Compound & Functional & Result \\
\hline
Ir(111)–1L MoSe2 interface & r²SCAN+rVV10 & unrelaxed separation energy per unit area 1.224 J/m2; interfacial spacing 2.461 Å; contact work function 5.604 eV; shift of the vacuum level caused by the 2D overlayer -0.927 eV \\
Cu(111)/LaGaO3(120) & r²SCAN+rVV10 with HSE06 band edges & n-type barrier height 2.49 eV \\